bare monoclinic HfO2(-111), etch step *OH + *OH → *O + H2O(g) (H2O forming from OH and a neighbouring OH; once the site has reacted with 2 HF), 1.31 nm² cell
functional: r²SCAN+rVV10
remark: the reference surface relaxed to a lower form; the saddle covers only a later part of the step
Bader charge of the reacting H atom at the transition state: 0.65 e

zinc-blende InP (F-43m), Rh_In, spin magnetic moments of 1 and 2 μB in charge states +1 and 0, respectively
functional: DFT-HSE06
remark: the spin is unsure; from an extrapolated curve; such barriers missed their lab check, and real ones can be far lower
classical capture barrier from the configuration-coordinate curves (electron capture at charge +1): 0.53 eV
classical capture barrier from the configuration-coordinate curves (hole capture at charge 0): 0.16 eV

CoSi2 (Fm-3m), randomly placed Ag atoms on Co sites, 2.9 per 100 lattice sites, or 9% of the Co sites
functional: DFT-PBEsol
root-mean-square displacement of the atoms from their lattice sites: 0.10 Å
largest principal strain against the perfect crystal at equal volume (in any cell, uncertain by up to 2 points): 0.5 %

reaction AlH(Cp)* → AlH* + (Cp)* on Al-terminated Ni2Al3(10-11)
functional: optB88-vdW//rev-vdW-DF2
remark: this method puts whole depositions too far uphill
reaction energy (each species adsorbed separately): -0.63 eV